DFT results

BOC(CH3)(CHC(CH3)(O)) adsorbed on Mo(111) by rev-vdW-DF2 -> shortest B–Mo bond length between adsorbate and surface 2.27 angstrom, shortest O–Mo bond length between adsorbate and surface 2.03 angstrom, shortest C–Mo bond length between adsorbate and surface 2.24 angstrom, adsorbate B–O bond length 1.43 angstrom, max. O-C bond length (adsorbate) 1.48 angstrom, largest C-C bond length inside the adsorbate 1.52 angstrom